Calculated properties

With DFT (r2SCAN), we obtain for RuW2 (P-3m1, trigonal) (at the lattice parameters of V2Ru) a near-Fermi-level density of states (DOS, window half-width ≈ 0.2 eV) of 0.867 states/eV per atom, a Hill shear modulus of 132.0 GPa, a Young's modulus (Voigt–Reuss–Hill average) of 367.0 GPa, a single-crystal elastic constant C11 of 793.7 GPa, a single-crystal elastic constant C12 of 495.3 GPa and a single-crystal elastic constant C13 of 380.3 GPa.
With DFT (LDA), we obtain for Sr2Rh2GeSi (P4mm) (-3% biaxial strain in the (001) plane) a near-Fermi-level density of states (DOS, window half-width ≈ 0.2 eV) of 0.514 states/eV per atom.
Calculations on Ni2KSb2P2 (Immm, orthorhombic) with DFT-PBEsol yield a near-Fermi-level density of states (DOS, window half-width ≈ 0.2 eV) of 0.416 states/eV per atom.
Calculations on W2Cu (P63/mmc) with optPBE-vdW yield a near-Fermi-level density of states (DOS, window half-width ≈ 0.2 eV) of 0.618 states/eV per atom.
With BEEF-vdW, we obtain for NiCo3Ca2Si4 (C222, orthorhombic) (at the lattice parameters of Yb2Co3NiSi4) a near-Fermi-level density of states (DOS, window half-width ≈ 0.2 eV) of 0.516 states/eV per atom.
Calculations on GaAu2Sc3 (P4/mmm, tetragonal) with rev-vdW-DF2 yield a near-Fermi-level density of states (DOS, window half-width ≈ 0.2 eV) of 0.685 states/eV per atom.
Calculations on Ag2Ca3AsP3 (Cm, monoclinic) with hybrid DFT (HSE06) yield a near-Fermi-level density of states (DOS, window half-width ≈ 0.2 eV) of 0.344 states/eV per atom.
Calculations on In4Ir5Hf (P4/mmm, tetragonal) with vdW-DF-C09 yield a near-Fermi-level density of states (DOS, window half-width ≈ 0.2 eV) of 0.303 states/eV per atom.
Calculations on CuPt7 (Fm-3m, cubic) (under biaxial strain of +1% in the (001) plane) with rMS-RPBEl yield a near-Fermi-level density of states (DOS, window half-width ≈ 0.2 eV) of 1.199 states/eV per atom.
Calculations on Pd2NpSi2 (I4/mmm, tetragonal) with DFT-PBEsol (remark: not the ground state) yield a near-Fermi-level density of states (DOS, window half-width ≈ 0.2 eV) of 1.829 states/eV per atom, a spin polarization P close to the Fermi level of 61.58 % and a largest atomic spin magnetic moment of 3.411 Bohr magnetons.
Calculations on Ir3U (Pm-3m, cubic) with TM yield a near-Fermi-level density of states (DOS, window half-width ≈ 0.2 eV) of 0.947 states/eV per atom and a mean carrier speed at the Fermi energy of 2.617 10⁵ m/s.
With DFT-PBEsol, we obtain for CuMgSTe (P4/mmm, tetragonal) a near-Fermi-level density of states (DOS, window half-width ≈ 0.2 eV) of 0.429 states/eV per atom and a mean carrier speed at the Fermi energy of 4.985 10⁵ m/s.
Calculations on PbPt5P (P4/mmm, tetragonal) (under biaxial strain of -2.4% in the (110) plane) with rVV10 yield a near-Fermi-level density of states (DOS, window half-width ≈ 0.2 eV) of 0.428 states/eV per atom.
With hybrid DFT (HSE06), we obtain for Ga2NiMgCa (P4/mmm, tetragonal) (at 3 gigapascals) a near-Fermi-level density of states (DOS, window half-width ≈ 0.2 eV) of 0.338 states/eV per atom.
Calculations on Pd6NbTa (P-6m2, hexagonal) (biaxially strained by +2% in the (11-20) plane, cell otherwise fixed) with HSEsol+SOC yield a near-Fermi-level density of states (DOS, window half-width ≈ 0.2 eV) of 0.393 states/eV per atom.
With DFT (r2SCAN), we obtain for BiAuS2 (R-3m, rhombohedral) (at the lattice parameters of AgBiS2) a near-Fermi-level density of states (DOS, window half-width ≈ 0.2 eV) of 0.112 states/eV per atom.
Calculations on B2 PdMn (Pm-3m, cubic) with WC (remark: not the ground state) yield a near-Fermi-level density of states (DOS, window half-width ≈ 0.2 eV) of 0.581 states/eV per atom, a spin polarization P close to the Fermi level of -54.40 %, a largest atomic spin magnetic moment of 3.781 Bohr magnetons, a MCA energy (positive for easy-axis anisotropy) of 0.000 meV atom⁻¹, a magnetocrystalline anisotropy energy density (positive for an easy axis) of 0.000 MJ/m³ and an orbital moment m_orb of the most strongly magnetic element of 0.016 Bohr magnetons. In experiments on PdMn (P4/mmm), the ordered moment is 4.4 μB (for Mn, neutron diffraction).
Calculations on ScPTe (P4/nmm, tetragonal) (at the lattice parameters of ScAsTe) with hybrid DFT (HSE06) yield a near-Fermi-level density of states (DOS, window half-width ≈ 0.2 eV) of 0.321 states/eV per atom.
Calculations on Zr4TiMg5 (P4/mmm) (+2% biaxial strain in the (001) plane) with DFT-PBEsol yield a near-Fermi-level density of states (DOS, window half-width ≈ 0.2 eV) of 0.694 states/eV per atom, a strain energy of 2.045 meV atom⁻¹ and a mean in-plane stress (negative in compression) of 0.848 GPa.
With r2SCAN+D3(BJ), we obtain for Zr2GeAsTe2 (P-4m2, tetragonal) a near-Fermi-level density of states (DOS, window half-width ≈ 0.2 eV) of 0.303 states/eV per atom.
With DFT-PBEsol, we obtain for hcp Ru ([1-100], [0001] shear strain component = +1.12%) a near-Fermi-level density of states (DOS, window half-width ≈ 0.2 eV) of 0.790 states/eV per atom, a mean carrier speed at the Fermi energy of 6.596 10⁵ m/s, a strain energy of 1.095 meV atom⁻¹ and a tangential stress of 2.339 GPa.
Calculations on Zn3AuSr4 (Pmm2, orthorhombic) with vdW-DF2 yield a near-Fermi-level density of states (DOS, window half-width ≈ 0.2 eV) of 0.743 states/eV per atom.
With r2SCAN+SOC, we obtain for Zr4C3P (R-3m, rhombohedral) a near-Fermi-level density of states (DOS, window half-width ≈ 0.2 eV) of 0.151 states/eV per atom.
With LAK, we obtain for Nb3B4 (Immm, orthorhombic) a near-Fermi-level density of states (DOS, window half-width ≈ 0.2 eV) of 0.275 states/eV per atom.
With hybrid DFT (HSE06), we obtain for Sc4SbTeSeS (P2/m) a near-Fermi-level density of states (DOS, window half-width ≈ 0.2 eV) of 0.378 states/eV per atom.
Calculations on LuLaN2 (P4/mmm, tetragonal) with r2SCAN-L yield a near-Fermi-level density of states (DOS, window half-width ≈ 0.2 eV) of 0.049 states/eV per atom.
Calculations on Ti2HfInN4 (P2/m, monoclinic) ([001], [010] shear strain component = +6.75%) with OFR2 yield a near-Fermi-level density of states (DOS, window half-width ≈ 0.2 eV) of 0.482 states/eV per atom.
Calculations on InMg2O4 (I4/mmm, tetragonal) with optPBE-vdW yield a near-Fermi-level density of states (DOS, window half-width ≈ 0.2 eV) of 0.867 states/eV per atom.
Calculations on Zr2S3Se (Fmm2, orthorhombic) (at 12 gigapascals) with vdW-DF yield a near-Fermi-level density of states (DOS, window half-width ≈ 0.2 eV) of 0.422 states/eV per atom.
Calculations on Pb2NbO4 (I4/mmm) with DFT (r2SCAN) yield a near-Fermi-level density of states (DOS, window half-width ≈ 0.2 eV) of 0.391 states/eV per atom.
With TPSS, we obtain for HgTlBr3 (Pm-3m, cubic) a near-Fermi-level density of states (DOS, window half-width ≈ 0.2 eV) of 0.154 states/eV per atom.
Calculations on Ni4CoHf (F-43m, cubic) with DFT (r2SCAN) yield a near-Fermi-level density of states (DOS, window half-width ≈ 0.2 eV) of 0.633 states/eV per atom, a spin polarization P close to the Fermi level of -42.12 % and a largest atomic spin magnetic moment of 1.802 Bohr magnetons.